First-principles data

At the HSE06 hybrid DFT level, C on N's site next to C on N's site in Si2N2O (Cmc21) shows a metastable charge-state transition level (2+/+) referenced to the VBM of 0.84 eV, a metastable charge-state transition level (2+/+) under the CBM of 5.77 eV, a metastable charge-state transition level (+/0) referenced to the VBM of 0.37 eV and a metastable charge-state transition level (+/0) under the CBM of 6.23 eV.
At the r2SCAN meta-GGA level, the (001) facet of monoclinic BaSi₂O₄(OH)₂·2H₂O (P2₁/c, #14) (top layer H (out of O₃H), then O (out of SiOH), H, SiH (out of SiOH), H, 3 O (out of O₃H) and BaO) shows a surface energy γ of 0.78 J/m^2.
According to HSE06 hybrid DFT, the (010) facet of monoclinic magnesium manganese telluride Mg₂MnTe₃ (Cc, #9) (top layer MgMnTe₂, then Mg₂Te₂, from the bulk band edges) has an electron affinity of 3.04 eV.
At the r2SCAN meta-GGA level, an antimony monovacancy in cubic gallium antimonide (remark: v_Sb(-1) can rearrange into a lower defect; v_Sb can rearrange into a lower defect) shows a charge-state transition level (+/-) referenced to the VBM of 0.19 eV.
At the r2SCAN meta-GGA level, the (103) surface of Ba3Y2O6 (I4/mmm) (ending in Ba over 2 O, from the bulk band edges) shows an ionization potential (IP) of 3.16 eV.
According to r2SCAN+rVV10 on a learned potential's paths, bromine interstitial migration in orthorhombic tin(II) bromide (Pnma, #62) (ion charge: -1, path: the easiest) has a migration energy barrier of 0.11 eV.
At the r2SCAN with HSE06 band edges level, an indium monovacancy in tetragonal silver magnesium indium sulfide AgMg₂InS₄ (I4̄2m, #121) (remark: further charges may be stable) shows a number of unpaired electrons in the +3 charge state of 0.00, a number of unpaired electrons in the +1 charge state of 0.00, a number of unpaired electrons in the 0 charge state of 1, a number of unpaired electrons in the -1 charge state of 0.00, a number of unpaired electrons in the -2 charge state of 1 and a number of unpaired electrons in the -3 charge state of 0.00.
At the r2SCAN with HSE06 band edges level, a titanium-on-zinc antisite in cubic zinc titanium oxide Zn₂Ti₃O₈ (P4₃32, #212) (growth conditions most conducive to defect formation) (remark: further charges may be stable) shows a formation energy (charge +2, Fermi level at VBM) of -6.46 eV and a formation energy (charge +1, Fermi level at VBM) of -2.54 eV.